{"compound": "Si_2Ge≡Si• center near the nitrided SiO₂/Si₀.₇₅Ge₀.₂₅(110) interface (Si₀.₇₅Ge₀.₂₅ strained to match Si)", "system": "0.9 Å into the Si0.75Ge0.25 from interface 2, total charge 0, reaction: Si• + H2 → Si-H + H", "method": "HSE06 hybrid DFT", "remark": "one path at one site in one model; the released atom ends up bonded, not free; this method missed its lab check", "ΔE_IS vs. DB⁰ + H₂(g) [eV]": 0.01, "ΔE_TS vs. DB⁰ + H₂(g) [eV]": 1.00, "final-state energy, E_FS, with the bare neutral dangling bond and H₂ in the gas phase as the energy zero [eV]": 0.31, "ΔE_rxn (separated reactants → separated products) [eV]": 1.10}
{"compound": "aq. reaction forming Ta(O)Br(OH)₂ plus Ta(O)(OH)₃ from HBr plus Ta(O)(OH)₂(OTa(O)(OH)₂)", "system": "1 M undissociated species in pure water, implicit solvent only", "method": "PBE0-D3(BJ)/SMD//B3LYP-D4", "remark": "checked against only a few measurements", "ΔG of reaction (25 °C) [kJ/mol]": -13.5}
{"compound": "cubic Ge", "space_group": "#227", "system": "tensile loading in the [100] direction, uniaxial stress state", "method": "RPBE", "true tensile stress σ at ε = 15% [GPa]": 10.5, "true tensile stress σ at ε = 17.5% [GPa]": 11.5, "true tensile stress σ at ε = 20% [GPa]": 12.4, "true tensile stress σ at ε = 22.5% [GPa]": 13.1, "true tensile stress σ at ε = 25% [GPa]": 13.4, "true tensile stress σ at ε = 27.5% [GPa]": 13.2}
{"compound": "rutile TiO2 with 4 interstitial H and 1 Ti vacancy in 8 formula units", "system": "most stable configuration found, cell and ions fully relaxed, P1 symmetry, ideal rutile axes (a ≤ b)", "method": "DFT-LDA", "remark": "the same calculation in PBEsol on the r2SCAN+rVV10 structure missed its lab check", "a-axis high-frequency permittivity ε_∞": 6.34, "b-axis optical permittivity": 6.34, "high-frequency relative permittivity parallel to the c axis": 7.15}
{"compound": "Ti(NH₃)F₃* dissociation to Ti(NH₃)F₂* + F* on the TiN(100) surface exposing both N and Ti", "method": "harmonic transition-state theory on RPBE//rev-vdW-DF2", "200 °C forward rate constant, log10(k/s⁻¹)": 2.2, "300 °C forward rate constant, log10(k/s⁻¹)": 3.9, "400 °C forward rate constant, log10(k/s⁻¹)": 5.2, "log10(k_rev/s⁻¹) at 300 °C, per site at unit coverages": 7.3}
{"compound": "baddeleyite (ZrO₂)", "system": "Ti_{Zr}, charge -2, spin 1, about C1 symmetry, nucleus: O with 2 Zr at 1.98 to 2.06 Å and 1 Ti at 2.15 Å, 2.15 Å from the atom with the most spin", "method": "PBEsol on HSE06 geometries", "isotropic hyperfine interaction with the oxygen-17 nucleus [MHz]": 3.40, "¹⁷O dipolar hyperfine coupling T (A∥ = a_iso + 2T) [MHz]": 0.49, "¹⁷O quadrupolar coupling constant C_Q [MHz]": -0.92, "local spin population from Voronoi analysis [electrons]": 0.037}
{"compound": "alpha-Al₂O₃", "system": "Oᵢ-Oᵢ, charge 0, C2 symmetry, atom: the other of the defect's two O, with 1 O and 2 Al as neighbours", "method": "r2SCAN meta-GGA", "remark": "the structure may be metastable in r2SCAN", "largest principal self-force constant with all other atoms frozen [eV/Å²]": 56.6, "on-site force constant along the intermediate principal axis (all other atoms fixed) [eV/Å²]": 27.9, "self-force constant along the softest principal axis with the rest of the lattice frozen [eV/Å²]": 6.73}
{"compound": "In-Ga-Zn oxide (amorphous, 2:1:1 metal atomic ratio)", "system": "In atom (bonded to 6 O at 2.06 to 2.53 Å), defect-free quenched configuration #6", "method": "HSE06 on r2SCAN geometries", "remark": "such values missed their lab check, which had only other elements; a learned potential made the glass", "nuclear quadrupole interaction constant C_Q(¹¹⁵In) [MHz]": -292}
{"compound": "the aqueous cleavage of the Al-O bond of [AlF2(H2O)3-OH2]⁺ by water", "system": "3 further explicit waters, in pure water, water exchange", "method": "ωB97M-V/SMD//B3LYP-D4", "remark": "this method missed its lab check", "complexation free energy at 25 °C (reactant complex minus separated reactants) [kJ/mol]": -4.1, "Gibbs free energy of activation for Al–O bond cleavage at 25 °C relative to the separated reactants [kJ/mol]": 27.9, "Gibbs free energy change from the separated reactants to the product complex at 25 °C [kJ/mol]": -5.1}
{"compound": "one Sn atom on free-standing monolayer 1H-WS2 with one S vacancy in the upper face", "method": "rev-vdW-DF2 on r2SCAN+rVV10 geometries", "remark": "the same calculation in r2SCAN+rVV10 missed its lab check", "binding energy at the most stable site, relative to the free atom (positive = bound) [eV]": 2.99, "E_TS (through-sheet penetration, free atom = 0) [eV]": 5.06, "energy at the global minimum site vs. adatom on the pristine sheet [eV]": -1.95, "energy at the through-sheet saddle point with respect to an adatom on the defect-free sheet [eV]": 6.09}
{"compound": "thermal ALD of Ir on Ir(211) using sequential pulses of CpIr(CO)2, O₃ and H₂", "system": "doses: 10 Pa for 2 s then 100 Pa for 10 s then 100 Pa for 10 s, with 5 s purges", "method": "a mean-field microkinetic model on rev-vdW-DF2 (worse than guessing on published processes)", "remark": "this model missed its lab check; every site acts as a step edge in the model; the precursor already loosens a ligand as it lands; the model has no sink for the precursor's carbon, so any that stays limits growth; no growth of Ir; that may be false, as this functional puts deposition too far uphill; not yet steady; a gap in growth may be false, as a full layer can jam in the model", "net growth per cycle (GPC) of Ir at 100 °C [atoms/nm²]": 0.10}
{"compound": "free-standing monolayer 2H-MoTe2", "method": "dielectric-dependent range-separated hybrid r2SCAN", "calculated E_g [eV]": 1.90}
{"compound": "bare W(110)", "system": "surface W atom (bonded to 10 W, and to O and C of the adsorbate; 0.1 Å above the adsorbate-free surface's top heavy atom; one of 2 alike) beside reacted CO2 (split into CO (on W) and O (on W)), coverage 0.88 per nm²", "method": "PBEsol ΔSCF on r2SCAN+rVV10 geometries", "remark": "its lab check passed, but had no case like this; other products may be lower", "Fermi-referenced W 4f7/2 XPS binding energy calibrated to a single measured peak [eV]": 31.37, "ΔE_B(W 4f7/2) relative to the substrate line [eV]": -0.02}
{"compound": "amorphous In-Zn oxide (In:Zn = 1:1)", "system": "Zn atom (bonded to 4 O; 2.07 Å from the defect) at an O vacancy (charge +2; the missing O was bonded to 3 In and 1 Zn; nearest metals Zn at 2.1 Å, In at 2.4 Å, In at 2.6 Å, In at 2.7 Å and Zn at 2.8 Å)", "method": "r2SCAN meta-GGA", "remark": "not checked against measurements; a learned potential made the glass; without the cell's charged background, about 0.2 eV higher per unit of positive charge; with the core hole its sign may differ", "initial-state zinc 1s core-electron binding energy minus its mean value in the film without defects [eV]": 0.07, "initial-state zinc 1s core-electron binding energy minus that of the same atom without the defect [eV]": 0.28}
{"compound": "Cl-terminated m-HfO₂(1̄11) (9.2 Cl nm⁻²)", "system": "reaction Hf* + 4 Cl* + 3 Hhfac(g) → Hf vacancy + HfCl(hfac)3(g) + 3 HCl(g) at a top Hf atom (originally bonded to 4 O and 3 Cl), simulation cell with a 1.31 nm² cross-section parallel to the surface", "method": "r2SCAN+rVV10", "remark": "this method missed its lab check on which materials etch; includes the strain of a crowded layer; may include a rearrangement of the surface", "overall reaction energy per atom removed [eV]": 0.45}
{"compound": "single Pb adatom on a free-standing pristine 1H-TaS₂ monolayer", "method": "RPBE on rev-vdW-DF2 geometries", "remark": "the same calculation in r2SCAN+rVV10 missed its lab check", "binding energy at the most stable site, relative to the free atom (positive = bound) [eV]": 3.00, "E_TS (through-sheet penetration, free atom = 0) [eV]": 3.48}
{"compound": "polar orthorhombic (Pca21) HfO2 with Pb on 6.25% of the cation sites and compensating vacancies on 3.12% of the O sites", "system": "stress-free, one quasi-random Hf30Pb2O62 cell", "method": "HSE06 hybrid DFT", "remark": "not checked against measurements", "bulk modulus (Voigt–Reuss–Hill average) [GPa]": 187, "G_VRH [GPa]": 103}
{"compound": "non-crystalline InGaZnO₄", "system": "Zn atom (bonded to 6 O; 3.89 Å from the defect) at interstitial H (charge -1; as H on metal; nearest metals In at 1.8 Å, In at 2.0 Å, Ga at 2.7 Å, Zn at 2.7 Å and Zn at 3.0 Å)", "method": "r2SCAN meta-GGA", "remark": "such values missed their lab check; a learned potential made the glass; usually not the lowest form at this charge; includes a lasting rearrangement of the glass; the sign means little, as η is near 1", "electric quadrupole interaction constant C_Q(⁶⁷Zn) [MHz]": -16.7, "quadrupole asymmetry parameter η": 0.91}
{"compound": "CH₂C* dissociation to CHC* + H* on the NiAl(110) surface exposing both Al and Ni", "method": "harmonic transition-state theory on RPBE//rev-vdW-DF2", "200 °C forward rate constant, log10(k/s⁻¹)": 2.3, "300 °C forward rate constant, log10(k/s⁻¹)": 4.1, "400 °C forward rate constant, log10(k/s⁻¹)": 5.4, "log10(k_rev/s⁻¹) at 300 °C, per site at unit coverages": 6.5}
{"compound": "Cu2O(100) with 5.6 bridging OH per nm² (a model of copper's native oxide)", "system": "reaction [C4H9O3P]H* + MoCl5 → [C4H9O3P]MoCl4* + HCl at a full inhibitor layer of butylphosphonic acid (bound by BuPO3H2 + OH* → PC4H10O3* + H2O; 5.6 per nm²), less one molecule per cell,, 1.43 nm² cell", "method": "optB88-vdW//r2SCAN+rVV10", "remark": "not checked against measurements; from a constrained structure, not a true saddle; the reference layer relaxed to a lower form; the true top may be higher", "apparent barrier (transition state vs. separated reactants) [eV]": 0.89}
{"compound": "2-electron reduction of aqueous [SbF(OH)₅]⁻ to [SbF(OH)₃]⁻ with uptake of 2 H⁺ and loss of 2 H₂O", "method": "ωB97M-V/SMD//B3LYP-D4 with 12 explicit outer waters plus a DLPNO-CCSD(T) correction found without them", "remark": "the method's mean absolute error on like measurements is 0.09 V", "standard reduction potential E° versus the standard hydrogen electrode [V]": 0.39}
{"compound": "gaseous HfEtCl3", "system": "name: trichloro(ethyl)hafnium", "method": "ωB97M-V without VV10//ωB97X-D3(BJ)", "net dipole moment [D]": 1.40}
{"compound": "orthorhombic NiSi", "space_group": "#62", "system": "Snᵢ migration, short axis b, intermediate axis a, long axis c", "method": "RPBE on r2SCAN geometries", "remark": "not checked against measurements", "E_m along [010] [eV]": 1.56, "3D migration barrier [eV]": 2.00, "solution energy at the highest saddle point, relative to bulk Sn [eV]": 5.62}
{"compound": "Ti single atom on free-standing 1L 1H-MoS₂ with three S column vacancies about one ring", "system": "as adsorbed", "method": "r2SCAN+rVV10", "remark": "this method missed its lab check", "vertical distance from the sheet midplane [angstrom]": 1.63}
{"compound": "In-Ga-Zn oxide (amorphous, 3:1:1 metal atomic ratio)", "system": "In atom (bonded to 5 O at 2.03 to 2.56 Å), defect-free quenched configuration #2", "method": "r2SCAN meta-GGA", "remark": "such values missed their lab check, which had only other elements; a learned potential made the glass", "nuclear quadrupole interaction constant C_Q(¹¹⁵In) [MHz]": -271, "quadrupole asymmetry parameter η": 0.24}
{"compound": "splitting of SiF₂N(CH₃)₂* into N(CH₃)₂* and SiF₂* on the NbSi₂(101̄2) surface with silicon as the outermost layer", "method": "r2SCAN+rVV10//rev-vdW-DF2", "remark": "not checked against measurements", "reaction energy with each species adsorbed separately [eV]": 0.45}
{"compound": "[In(NH₃)₅(H₂O)]³⁺(aq)", "system": "geometry: octahedral, multiplicity: 1", "method": "ωB97M-V/SMD//B3LYP-D4 with no outer waters", "Wiberg bond order of the In–NH3 bond": 0.37, "In–O(water) Wiberg bond order": 0.25}
{"compound": "wurtzite ZnO with Sr on 4.17% of the cation sites", "system": "stress-free, one quasi-random Zn46Sr2O48 cell, lowest unconstrained path found for polarization reversal in 48 formula units", "method": "DFT-LDA", "remark": "not checked against measurements", "polarisation switching barrier [meV per formula unit]": 59.3}
{"compound": "gas-phase reaction Mo(Me-amd)3 + H2 → MoH(Me-amd)2 + HMe-amd", "system": "Me-amd: N,N'-dimethylacetamidinato", "method": "ωB97M-V//PBE0-D3(BJ)", "remark": "not checked against measurements; oxidative addition wasn't searched", "enthalpy of activation at 298 K (one step, relative to separated reactants) [kJ/mol]": 152.4, "apparent Gibbs free energy barrier of the single step at 298 K and 1 bar, relative to infinitely separated reactants [kJ/mol]": 194, "apparent Gibbs free energy barrier of the single step at 500 K and 1 bar, relative to infinitely separated reactants [kJ/mol]": 221, "apparent Gibbs free energy barrier of the single step at 700 K and 1 bar, relative to infinitely separated reactants [kJ/mol]": 249}
{"compound": "amorphous Ga2O3", "system": "O atom (bonded to 3 Ga at 1.86 to 1.88 Å), defect-free, quenched sample 3", "method": "r2SCAN meta-GGA", "remark": "such values missed their lab check; a learned potential made the glass", "¹⁷O quadrupolar coupling constant C_Q [MHz]": 6.44, "quadrupole asymmetry parameter η": 0.37}
{"compound": "cubic Mo", "space_group": "#229", "system": "Heᵢ, at 1 bar He, assuming no compound formation", "method": "PBEsol on rescaled r2SCAN geometries", "remark": "not checked against measurements", "base-10 logarithm of the solid solubility of helium at 100 °C in atoms per matrix atom": -75.9, "base-10 logarithm of the solid solubility of helium at 400 °C in atoms per matrix atom": -44.5, "base-10 logarithm of the solid solubility of helium at 800 °C in atoms per matrix atom": -29.9}
{"compound": "reaction of adsorbed Mo(NH₂)Cl to form adsorbed Mo(HCl)(NH) at the molybdenum/nitrogen-terminated (001) face of beta-phase Mo₂N", "method": "harmonic transition-state theory on optB88-vdW//rev-vdW-DF2", "remark": "the same calculation in rev-vdW-DF2 missed its lab check on barriers", "log10 of the reverse rate constant in s⁻¹ at 300 °C": 11.7}